According to PBEsol on r²SCAN geometries, Mn migration by the vacancy mechanism in CuAl2 [I4/mcm] (on Al's site, paired with a vacancy of Al) (remark: not checked against measurements) has a vacancy–solute binding energy, positive for attraction of 0.20 eV.
According to RPBE on r²SCAN geometries, Cu migration by the vacancy mechanism in Ti2AlC [P63/mmc] (on Al's site, paired with a vacancy of Al) (remark: not checked against measurements) has a vacancy–solute binding energy, positive for attraction of 0.12 eV.
According to RPBE on r²SCAN geometries, vacancy-mediated nickel diffusion in TaSi2 [P6222, No. 180] (Si-site substitutional–vacancy pair, vacancy also on the Si site) (remark: not checked against measurements) has a vacancy–solute binding energy, positive for attraction of -0.14 eV.
At the RPBE on r²SCAN geometries level, vacancy-mediated sodium diffusion in CoSi2 [Fm-3m, No. 225] (Si-site substitutional–vacancy pair, vacancy also on the Si site) (remark: not checked against measurements; the host rearranges differently round the pair and the lone vacancy) shows a vacancy–solute binding energy, positive for attraction of 1.88 eV.
At the optB86b-vdW on r²SCAN geometries level, vacancy-mediated aluminum diffusion in TiN [Fm-3m, No. 225] (Ti-site substitutional–vacancy pair, vacancy also on the Ti site) (remark: not checked against measurements) shows a vacancy–solute binding energy, positive for attraction of 0.11 eV.
According to r2SCAN meta-GGA, In migration by the vacancy mechanism in Al3Sc [Pm-3m] (on Al's site, paired with a vacancy of Al) (remark: not checked against measurements) has a vacancy–solute binding energy, positive for attraction of 0.19 eV.
At the RPBE on r²SCAN geometries level, Cu migration by the vacancy mechanism in Mo2C [Pbcn] (on Mo's site, paired with a vacancy of Mo, axes a < c < b) (remark: not checked against measurements) shows a vacancy–solute binding energy, positive for attraction of 0.30 eV.
According to r2SCAN meta-GGA, vacancy-mediated silver diffusion in HfN [Fm-3m, No. 225] (Hf-site substitutional–vacancy pair, vacancy also on the Hf site) (remark: not checked against measurements) has a vacancy–solute binding energy, positive for attraction of -0.02 eV.
According to PBEsol on r²SCAN geometries, vacancy-mediated zinc diffusion in Ti5Si3 [P63/mcm, No. 193] (Ti-site substitutional–vacancy pair, vacancy also on the Ti site) (remark: not checked against measurements) has a vacancy–solute binding energy, positive for attraction of 0.26 eV.
At the r2SCAN meta-GGA level, Pt migration by the vacancy mechanism in TiSi2 [Fddd] (on Si's site, paired with a vacancy of Si, axes a < b < c) (remark: not checked against measurements) shows a vacancy–solute binding energy, positive for attraction of 1.05 eV.
According to r2SCAN meta-GGA, Zn migration by the vacancy mechanism in TiAlN2 [I41/amd] (an ordered alloy, on N's site, paired with a vacancy of N) (remark: not checked against measurements) has a vacancy–solute binding energy, positive for attraction of 1.08 eV.
According to PBEsol on r²SCAN geometries, vacancy-mediated lithium diffusion in WC [P-6m2, No. 187] (W-site substitutional–vacancy pair, vacancy also on the W site) (remark: not checked against measurements) has a vacancy–solute binding energy, positive for attraction of 0.51 eV.